DFT results

Within PBEsol on r2SCAN+rVV10 geometries, a tetragonal P4mm PbTiO3(001) ferroelectric capacitor with Pt(001) electrodes under short-circuit boundary conditions (17 cation planes thick, ending in TiO2, fcc Pt strained to fit the film, abrupt single-domain model, with Hf in place of all the outermost cations at its top interface, polarized toward the top interface) (remark: the same calculation in HSE06 missed its lab check; a band edge may be pinned at the Fermi level) is found to have an electron barrier (interface that the polarization points away from) of 0.88 eV, an electron barrier (interface that the polarization points toward) of 1.44 eV, a hole barrier (interface that the polarization points away from) of 0.85 eV and a hole barrier (interface that the polarization points toward) of 0.29 eV.
Within TASK on r2SCAN+rVV10 geometries, a shorted capacitor of wurtzite AlN (0001) between Ag(110) electrodes (8 cation planes thick, fcc Ag strained to fit the film, abrupt single-domain model) (remark: the same calculation in HSE06 missed its lab check; the electrode is strained by up to 7.0%; an electrode reconstructed) is found to have an electron barrier (interface that the polarization points away from) of 4.91 eV, an electron barrier (interface that the polarization points toward) of 3.31 eV, a hole barrier (interface that the polarization points away from) of 1.06 eV and a hole barrier (interface that the polarization points toward) of 2.66 eV.